According to HSE06, ZrHfB4 (space group Pmmm, No. 47) has a density of states within about 0.2 eV of the Fermi level of 0.080 states/eV per atom.
At the r2SCAN level, alpha-VBiPbO5 (pressurized to 5 GPa) shows a static dielectric constant of 34.0.
According to SevenNet-0 (machine-learned potential), LiGaSeS (space group I212121) has a shear modulus (Hill average) of 17.10 GPa, a Young's modulus (Hill average) of 44.05 GPa, a highest zone-centre vibration of the computed cell of 295.4 cm⁻¹, an energy of mixing from LiGaS2 and LiGaSe2 in the I-42d structure of 4.214 meV/atom, a Poisson's ratio (Hill average) of 0.288 and a longitudinal speed of sound in a polycrystal of 4.052 km/s.
At the r2SCAN level, Ca2Ba2SbTe2Cl (space group I4/mmm, No. 139) shows a hole mass (harmonic mean over directions) of 0.380 m_e.
At the r2SCAN level, CuNa2LiO2 (space group I4/mmm, No. 139) shows a computed smallest direct gap of 2.392 eV.
At the PBEsol level, NbRu2Al (space group Fm-3m) shows a formation energy of -0.64 eV/atom.
According to HSE06, SrCa2SSe2 (space group Immm) (-3.6% biaxial strain in the (001) plane) has a lowest optical phonon at the zone centre (negative if imaginary) of 109.1 cm⁻¹.
At the r2SCAN-L level, Mo2IrRh (space group P4/mmm) (+2.4% biaxial strain in the (001) plane) shows a volume of 15.3 Å³/atom.
At the r2SCAN level, Cr2MgO5 (space group Cmcm, No. 63) (remark: doubtful: two programs disagree under PBEsol) shows a largest spin moment on one atom of 1.687 μB.
According to rSCAN, AcCsF4 (space group P4/mmm, No. 123) (remark: doubtful) has a hole mass (harmonic mean over directions) of 3.123 m_e.
According to Stillinger-Weber (force field), HgZn2SeTe2 (space group Imm2) (remark: without LO-TO splitting) has a highest zone-center phonon of 301 cm-1.
At the MACE-MPA-0 (machine-learned potential) level, LiAg5In2Al4Se12 (space group I-4) shows a bulk modulus of 44 GPa.
According to PET-OMat-S (machine-learned potential), B4PAsSb2 (space group Pmm2, No. 25) has a lowest optical phonon at the zone centre (negative if imaginary) of 109.0 cm⁻¹, a mean lattice thermal conductivity at 300 K of 133.6 W/(m K) and a mean lattice thermal conductivity at 300 K with a single isotope of each element of 158.7 W/(m K).
According to mBEEF, Ca2K2IBr5 (space group Amm2, No. 38) has a formation energy of -2.20 eV/atom.
At the HSE06 level, Bi2CuAgBa2 (space group P-6m2, No. 187) shows a density of states within about 0.2 eV of the Fermi level of 0.007 states/eV per atom, a shear modulus (Hill average) of 25.77 GPa, a Young's modulus (Hill average) of 63.02 GPa, an elastic constant C11 of 88.32 GPa, an elastic constant C12 of 27.90 GPa and an elastic constant C13 of 18.33 GPa.
At the SCAN+rVV10 level, MoLaRa2O6 (space group Fm-3m, No. 225) (ε_biax = -0.5% in the (001) plane) shows a density of states within about 0.2 eV of the Fermi level of 0.397 states/eV per atom, an energy relative to the unstrained cell of 0.873 meV/atom and a mean in-plane stress, positive in tension of -1.512 GPa.
Experiment gives unstrained BeO (hexagonal, P63mc) a refractive index of 1.719 (293 K). Experiment gives unstrained BeO (wurtzite, P63mc) an exciton binding energy of 175 meV. At the HSE06+BSE level, wurtzite beryllia (under uniaxial strain of +2% in the [11-20] direction, other dimensions fixed) shows a binding energy of the lowest direct exciton of 0.648 eV, an energy of the lowest bright exciton of 8.621 eV and a refractive index at 589 nm with excitons of 1.795.
At the PBEsol level, AlGa2AsS3 (space group Cm, No. 8) shows a volume of 22.2 Å³/atom.
According to PBEsol, Ga2CrSe4 (space group P-3m1, No. 164) (lattice parameters set to CrGa2S4 values) has a magnetic moment of 0.50 μB/atom.
At the PET-OMat-S (machine-learned potential) level, PbZnCu2Te4 (space group I-42m, No. 121) shows an elastic constant C44 of 19.29 GPa, a Poisson's ratio (Hill average) of 0.351, a longitudinal speed of sound in a polycrystal of 3.156 km/s, a transverse speed of sound in a polycrystal of 1.511 km/s and an elastic Debye temperature of 162.4 K.
According to SevenNet-l3i5 (machine-learned potential), Na2HfO3 (sodium hafnate) (space group C2/c, No. 15) has a bulk modulus of 58 GPa.
At the vdW-DF-C09 level, LiSr2CuAs2 (space group P-6m2) (remark: doubtful: it includes the strain energy of another functional's geometry) shows a formation energy of -0.97 eV/atom.
According to evGW@r2SCAN, TiSSe (space group Pnma, No. 62) (lattice parameters set to ZrSSe values) has a computed band gap of 1.52 eV.
Experimentally, ZnAl2Te4 (defect chalcopyrite (uncertain), I-4) has a density of 4.95 g/cm³. At the r2SCAN level, ZnAl2Te4 (zinc aluminum telluride) (space group P-42m, No. 111) shows a lattice constant a of 5.944 Å, a lattice constant c of 6.100 Å, a density of 4.852 g/cm³, a mean distance to the nearest neighbour of 2.647 Å and a shortest distance from Zn to another atom of 2.660 Å.